{"formula": "monoclinic NbLaCa₂O₆", "sg": "C2/m, no. 12", "xc": "SevenNet-0+D3(BJ) (machine-learned potential)", "volume [Å³ per atom]": 14}
{"formula": "rhombohedral AuCo₃Sb₁₂", "sg": "R3̄, no. 148", "case": "neutral Co-on-Sb antisite defect (next to 1 Au, 1 Co and 2 Sb), vs. pure elements, 32 atoms/cell", "xc": "r2SCAN", "formation energy [eV]": 1.5}
{"formula": "In3PAs2", "sg": "Imm2", "case": "(100) surface, 4.3 Å film", "xc": "PBEsol", "electron affinity (EA) [eV]": 3.6}
{"formula": "monoclinic BaGe₃TeSe₃", "sg": "Cm, no. 8", "xc": "PET-OMat-S (machine-learned potential)", "formation enthalpy [eV atom⁻¹]": -0.6}
{"formula": "triclinic Zn₂Cd₃BeTe₆", "sg": "P1, no. 1", "case": "neutral Cd-on-Te antisite defect (site 4 of 6), vs. pure elements, 24 atoms/cell", "xc": "PET-MAD-S 1.6 (machine-learned potential)", "formation energy [eV]": 3.2}
{"formula": "monoclinic Hf₈C₃N₄", "sg": "C2/m, no. 12", "case": "substitutional Sn on the Hf site (next to 1 C and 4 N), site fraction 1/16", "xc": "r2SCAN", "DOS near E_F (about ±0.4 eV) [states/eV per atom]": 0.260}
{"formula": "tetragonal K₂Ca₂SbBi", "sg": "P4mm, no. 99", "case": "substitutional Ge on the Bi site, site fraction 1/4", "xc": "DD-r²SCANH", "theoretical electronic gap between occupied and empty levels [eV]": 1.104, "net spin magnetisation per cell [μ_B]": 1, "largest local magnetic moment (spin contribution) [μ_B]": 0.404}
{"formula": "tetragonal germanium phosphide", "case": "(110) surface, 7.5-Å-thick slab", "xc": "PBEsol", "DOS near E_F (about ±0.2 eV) [states/eV per atom]": 0.409}
{"formula": "tetragonal LaTeSe₂O", "sg": "P4/nmm, no. 129", "case": "(101) surface, 7.9-Å-thick slab", "xc": "r²SCAN-L", "electron affinity (EA) [eV]": 3.9}
{"formula": "YCu2As2", "sg": "P-3m1", "xc": "r2SCAN", "unit-cell parameter a [angstrom]": 4.051, "lattice parameter c [angstrom]": 6.539, "crystallographic density D_x [g/cc]": 6.538, "average nearest-neighbor distance [angstrom]": 2.518, "minimum nearest-neighbour distance [angstrom]": 2.422}
{"formula": "orthorhombic Al₂Ru", "sg": "Fddd, no. 70", "case": "(010) surface, 6.0-Å-thick slab", "xc": "MACE-MPA-0 (machine-learned potential)", "surface energy γ [J/m2]": 2.0}
{"formula": "LaAuZn2In", "sg": "I-4m2", "xc": "PBEsol", "bulk modulus [GPa]": 86}
{"formula": "Sc2AgGa", "sg": "P4/mmm", "case": "(110) surface, 4.7 Å film", "xc": "PET-OMAD-S (machine-learned potential)", "surface energy γ [J/m2]": 1.2}
{"formula": "Co4Ga3Al", "sg": "P4/mmm", "case": "(110) surface, 6.0 Å film", "xc": "HISS", "theoretical electronic band gap [eV]": 0.0}
{"formula": "monoclinic NbZr₅Hf₂N₈", "sg": "P2/m, no. 10", "xc": "r²SCAN+D3(BJ)", "DOS near E_F (about ±0.4 eV) [states/eV per atom]": 0.311}
{"formula": "tetragonal Os₂NpSi₂", "sg": "I4/mmm, no. 139", "case": "substitutional Cu on the Os site, site fraction 1/10", "xc": "PBEsol", "unit-cell parameter a [angstrom]": 4.081, "lattice parameter c [angstrom]": 9.694, "⟨d⟩ from the doped site to its 4 NNs [angstrom]": 2.383, "ΔV/V (per-atom volumes) [%]": -0.595}
{"formula": "triclinic bismuth tantalate", "case": "substitutional Ir on the Ta site (site 1 of 2), site fraction 1/4", "xc": "vdW-DF-cx", "net spin magnetisation per cell [μ_B]": 1.995, "largest local magnetic moment (spin contribution) [μ_B]": 0.927}
{"formula": "2Ha-tantalum diselenide", "case": "substitutional C on the Se site, site fraction 1/16", "xc": "r2SCAN", "remark": "doubtful: it includes the strain energy of another functional's geometry", "substitution energy [eV]": 2.2}
{"formula": "tetragonal Zn₆HgCdSe₈", "sg": "P4̄2m, no. 111", "case": "neutral Cd interstitial, cell size N_atoms = 32", "xc": "r2SCAN", "maximum host-atom displacement [angstrom]": 2.802}
{"formula": "monoclinic HgRbSbSe₃", "sg": "P2₁/c, no. 14", "case": "(001) surface, 12.6-Å-thick slab", "xc": "r2SCAN", "theoretical lowest direct bandgap [eV]": 1.544}
{"formula": "Ba4GaTaO8", "sg": "Cmmm", "xc": "SCAN+rVV10", "theoretical largest spacing between adjacent energy levels near the Fermi level [eV]": 3.748, "theoretical electronic gap between occupied and empty levels [eV]": 3.748}
{"formula": "tetragonal Ni₄Ir", "sg": "I4/m, no. 87", "case": "(110) surface, 11.9-Å-thick slab", "xc": "PET-OMat-S (machine-learned potential)", "surface energy γ [J/m2]": 2.4}
{"formula": "rhombohedral Ga₄BAs₃Sb₂", "sg": "R3m, no. 160", "case": "(112̄0) surface, 8.0-Å-thick slab", "xc": "r2SCAN", "electron affinity (EA) [eV]": 4.2}
{"formula": "CdZn4SeTe4", "sg": "Imm2", "case": "(100) surface, 6.4 Å film", "xc": "PBEsol", "surface energy γ [J/m2]": 0.4}
{"formula": "KTlTe2", "sg": "I4/mcm", "case": "I substituting for Te, 1 in 16", "xc": "PBEsol", "remark": "doubtful", "substitution energy [eV]": -1.0}
{"formula": "CoAsS", "sg": "Pmn21", "case": "neutral As-on-Co antisite, 24-atom cell", "xc": "PBEsol+DMFT", "maximum dynamically screened moment of a d shell in the paramagnetic state [μ_B]": 0.153, "maximum instantaneous local moment of a d shell [μ_B]": 1.322}
{"formula": "FeCo4Ni7", "sg": "P-1", "case": "(001) surface, 12.0 Å film", "xc": "r2SCAN", "vacuum work function [eV]": 5.0}
{"formula": "Ta6SnPb", "sg": "F4132", "xc": "SevenNet-0 (machine-learned potential)", "volume [Å³ per atom]": 19}
{"formula": "Pt3PdTe8", "sg": "C2/m", "case": "neutral Pd-on-Te antisite (site 3 of 3), 36-atom cell", "xc": "optB88-vdW", "remark": "doubtful: the cell, or its vacuum, may be too small for this result", "DOS near E_F (about ±0.4 eV) [states/eV per atom]": 0.355}
{"formula": "L12 Ni₃Ge", "case": "substitutional Co on the Ge site, site fraction 1/8", "xc": "HSE06", "DOS near E_F (about ±0.4 eV) [states/eV per atom]": 0.264, "spin polarization ratio near the Fermi energy [%]": 9.63, "net spin magnetisation per cell [μ_B]": 11.45, "largest local magnetic moment (spin contribution) [μ_B]": 2.206}
{"formula": "monoclinic Ga₂InTeSe₂", "sg": "Cm, no. 8", "xc": "r²SCAN+D3(BJ)-ATM", "m_h* (harmonic average over directions) [m₀]": 0.281}
{"formula": "tetragonal Sc₄AsTe₃", "sg": "I4/mmm, no. 139", "xc": "vdW-DF3-opt2", "remark": "doubtful: it includes the strain energy of another functional's geometry", "formation enthalpy [eV atom⁻¹]": -1.2}